1. W7 Zr1 in No. 123, (113) slab: r2SCAN+rVV10 surface formation energy 3.74 J/m^2